strained cells' stresses (r2SCAN) gives Ra2Sb4Si in I-42d, No. 122 (temperature: 300, bands: hse06, carriers: electrons, doping: 19) a P-wave modulus (AMSET input) of 56 GPa.
r²SCAN predicts that HSeY in P-6m2, No. 187 has a formation energy per atom of -1.7 eV atom⁻¹.
r2SCAN, quasi-harmonic to first order predicts that Mg4ZrN4 in P-1 has a mean linear thermal expansion coefficient at 300 K from r2SCAN of 8.4 ppm/°C, a mean linear CTE (300–1000 K, r2SCAN) of 10.1 ppm/°C, a Grüneisen γ (300 K, r²SCAN) of 1.13 and an isochoric temperature derivative of pressure at 300 K from r2SCAN of 2.75 MPa/K.
derived from AMSET without the carriers' screening of phonons (r2SCAN's bands fitted to HSE06's, with spin-orbit coupling), and from the phonons' Boltzmann equation (r2SCAN+rVV10) predicts that Cu2HfTe3 in C2/m, No. 12 (temperature: 300) has a ZT_max (p-type, T = 600 K, κ_ph scaled from 300 K) of 0.51.
strained cells' levels (r2SCAN, without spin-orbit coupling) predicts that CsCu3O2 in P-3m1, No. 164 (temperature: 900, bands: hse06, carriers: electrons, doping: 19) has a CBM deformation potential E_def of 1.4 eV.
r²SCAN gives TiSe in P63/mmc a density of 6.07 g/cc, a decomposition energy ΔE_d (compound minus competing phases) of 16 meV atom⁻¹, a cohesive energy per atom of 4.87 eV atom⁻¹ and a density of states at the Fermi level of 0.24 per eV per atom.
r²SCAN gives Ge3V5 in I4/mcm, No. 140 a density of 7.08 g/cc, a decomposition energy ΔE_d (compound minus competing phases) of -34 meV atom⁻¹, a cohesive energy per atom of 4.80 eV atom⁻¹ and a density of states at the Fermi level of 0.34 per eV per atom.
r2SCAN+rVV10 gives Bi3Po2Te2 in R-3m, No. 166 a density of 8.66 g/cc, a decomposition energy ΔE_d (compound minus competing phases) of 78 meV atom⁻¹, a cohesive energy per atom of 2.63 eV atom⁻¹ and a density of states at the Fermi level of 0.49 per eV per atom.
r²SCAN predicts that Ba6Gd2O18Os3 in C2/m, No. 12 has a V/N of 15 Å3/atom.
r²SCAN predicts that Hf2Nb3Cu2 in I4/mmm has a density of 10.47 g/cc, a decomposition energy ΔE_d (compound minus competing phases) of 23 meV atom⁻¹, a cohesive energy per atom of 5.77 eV atom⁻¹ and a density of states at the Fermi level of 0.81 per eV per atom.
r2SCAN+U gives ZnNiO2 in R-3m a formation energy per atom of -1.4 eV atom⁻¹.
r2SCANh gives GeInLiN4Sn in Pc, No. 7 a formation energy per atom of -0.2 eV atom⁻¹.